- interstitial B at the metastable form of the coincidence interface of Si-terminated NiSi2(111) with N-terminated TiN(111), 1 solute per 0.88 nm², 7:12 surface unit cell match, twist angle 10.9°, TiN strain -2.8% and -2.8%: RPBE (remark: the same calculation in r2SCAN missed its lab check; an idealized interface, with no sites tried inside the TiN; the clean interface may be only metastable; the conductor would break within itself first; the fracture surfaces are metastable) Rice-Wang change in work of separation per solute atom, solute on the TiN fracture surface (negative if embrittling) -2.28 eV
- Be segregated at the Σ5 (310)[001] symmetric tilt grain boundary in bcc Mo, areal solute density 1/0.78 nm⁻²: r²SCAN (remark: only its sign was checked against measurements) Rice-Wang strengthening energy per solute atom (positive = strengthening, negative = embrittling), solute left at its as-cleaved site 0.01 eV, segregation-induced change in ideal work of fracture per unit area, solute staying at its as-cleaved site 0.00 J m⁻²
- interstitial B at the coincidence interface of B20 CoSi(001) with O-terminated α-quartz SiO2(0001), 1 solute per 1.54 nm², 8:7 surface unit cell match, twist angle 0°, SiO2 strain 2.9% and 1.8%: RPBE (remark: the same calculation in r2SCAN missed its lab check; an idealized interface, with no sites tried inside the SiO2; the partner has distorted; the host has moments that may be an artifact; the interface was relaxed in a higher electronic state; the conductor would break within itself first; the fracture surfaces are metastable; the bare oxygen-rich face may have a lower form) Rice-Wang change in work of separation per solute atom, solute on the CoSi fracture surface (negative if embrittling) 0.13 eV
- Te at the Cu(111)/β-Si3N4(0001) coincidence interface, 1 solute per 0.50 nm², 9:1 surface unit cell match, twist angle 0°, Si3N4 strain -0.3% and -0.3%: GGA-PBEsol (remark: the same calculation in r2SCAN missed its lab check; an idealized interface, with no sites tried inside the Si3N4; the conductor would break within itself first; the fracture surfaces are metastable; holds only for this coverage, as the guest rebuilds the face; includes a transfer of charge that parted faces wouldn't have) Rice-Wang change in work of separation per solute atom, solute on the Si3N4 fracture surface (negative if embrittling) -1.07 eV
- In at the Σ7 (111) twist grain boundary in fcc Cu, one solute atom per 1.16 nm²: GGA-PBEsol (remark: only its sign in r2SCAN was checked against measurements) solute-induced change in the work of separation per solute atom in the Rice-Wang model, lowest-energy site on either fracture surface (negative = embrittling) -0.94 eV
- Ta at the coincidence interface of Cu(111) with two sheets of graphene, one solute atom per 0.66 nm², matched at 12:13 surface cells, rotated by 16.1°, graphene strained by -1.5% and -1.5%: RPBE+D4 (remark: the same calculation in r2SCAN missed its lab check; an idealized interface, with no sites tried inside the graphene) Rice-Wang strengthening energy per solute atom (negative if embrittling) with the solute on the graphene fracture surface 5.37 eV
- Cu substituting for Al at the coincidence interface of NiAl(110) with Ta-terminated WC-type TaN(0001), 1 solute per 1.51 nm², 13:20 surface unit cell match, twist angle 16.1°, TaN strain 1.5% and -0.6%: RPBE (remark: the same calculation in r2SCAN missed its lab check; an idealized interface, with no sites tried inside the TaN; the conductor would break within itself first) Rice-Wang change in work of separation per solute atom, solute on the NiAl fracture surface (negative if embrittling) 0.60 eV
- Si_Ta substitutional defect at the (10-12) twin boundary in WC-type TaN, areal solute density 1/0.69 nm⁻²: GGA-PBEsol (remark: not checked against measurements) Rice-Wang strengthening energy per solute atom (positive = strengthening, negative = embrittling), solute left at its as-cleaved site -0.70 eV
- Ti at the coincidence interface of Cu(111) with Al-terminated wurtzite AlN(0001), one solute atom per 0.72 nm², matched at 13:9 surface cells, rotated by 13.9°, AlN strained by -2.2% and -2.2%: GGA-PBEsol (remark: the same calculation in r2SCAN missed its lab check; an idealized interface, with no sites tried inside the AlN; the conductor would break within itself first) Δ(2γ_int) per solute atom in the Rice-Wang model, solute on the Cu fracture surface (negative = embrittling) 0.08 eV
- substitutional W (on Si sites) at the Σ9 (221)[1-10] symmetric tilt grain boundary of cubic fluorite CoSi2, areal solute density 1/1.27 nm⁻²: GGA-PBEsol (remark: not checked against measurements) solute-induced change in the work of separation per solute atom in the Rice-Wang model, lowest-energy site on either fracture surface (negative = embrittling) 0.73 eV
- B solute at the Σ11 (113)/[1-10] symmetrical tilt grain boundary of bcc W, areal solute density 1/1.00 nm⁻²: r²SCAN (remark: only its sign was checked against measurements) Rice-Wang strengthening energy per solute atom (positive = strengthening, negative = embrittling), solute left at its as-cleaved site 0.66 eV, segregation-induced change in ideal work of fracture per unit area, solute staying at its as-cleaved site 0.11 J m⁻²
- copper substituting for scandium at the coincidence interface of Al3Sc(111) with Si-terminated zinc-blende (3C) SiC(111), 1 solute per 1.16 nm², 4:13 surface unit cell match, twist angle 13.9°, SiC strain 4.1% and 4.1%: r²SCAN (remark: this method missed its lab check; an idealized interface, with no sites tried inside the SiC; the conductor would break within itself first; includes a transfer of charge that parted faces wouldn't have) Rice-Wang change in work of separation per solute atom, solute on the SiC fracture surface (negative if embrittling) 1.95 eV, ΔW_sep (solute on the SiC fracture surface) 0.27 J m⁻²
- germanium at the coincidence-lattice interface between the (110) face of Mo and the (001) face of TiN, 1 solute per 0.84 nm², 12:10 surface unit cell match, twist angle 26.2°, TiN strain -1.9% and -4.1%: GGA-PBEsol (remark: the same calculation in r2SCAN missed its lab check; an idealized interface, with no sites tried inside the TiN; the fracture surfaces are metastable) Rice-Wang change in work of separation per solute atom, solute on the TiN fracture surface (negative if embrittling) 2.11 eV
- C substituting for Si at the coincidence interface of tetragonal MoSi2(110) with Ru(0001), one solute atom per 1.24 nm², matched at 7:19 surface cells, rotated by 4.2°, Ru strained by 1.6% and 1.3%: RPBE (remark: the same calculation in r2SCAN missed its lab check; an idealized interface, with no sites tried inside the Ru; the conductor would break within itself first) Rice-Wang change in work of separation per solute atom, solute on the MoSi2 fracture surface (negative if embrittling) -0.14 eV
- Zn at the Cu(111)/C-terminated 3C-SiC(-1-1-1) coincidence interface, 1 solute per 0.72 nm², 13:9 surface unit cell match, twist angle 13.9°, SiC strain -1.4% and -1.4%: r²SCAN (remark: this method missed its lab check; an idealized interface, with no sites tried inside the SiC) Δ(2γ_int) per solute atom in the Rice-Wang model, solute on the Cu fracture surface (negative = embrittling) -0.17 eV, change in work of separation per area for cleavage that leaves the solute on copper -0.04 J m⁻²
- Ge at the Rh Σ3 (112)[1-10] symmetric tilt GB (fcc), areal solute density 1/0.71 nm⁻²: RPBE (remark: only its sign in r2SCAN was checked against measurements) Rice-Wang strengthening energy per solute atom (positive = strengthening, negative = embrittling), solute left at its as-cleaved site -0.56 eV
- Mn replacing Co at the coincident-site interface formed by Si-terminated CoSi2(111) and Ta-terminated WC-type TaN(0001), 1 solute per 0.86 nm², 7:12 surface unit cell match, twist angle 10.9°, TaN strain -2.2% and -2.2%: r²SCAN (remark: this method missed its lab check; an idealized interface, with no sites tried inside the TaN; the conductor would break within itself first) Rice-Wang change in work of separation per solute atom, solute on the TaN fracture surface (negative if embrittling) 0.89 eV, ΔW_sep (solute on the TaN fracture surface) 0.17 J m⁻²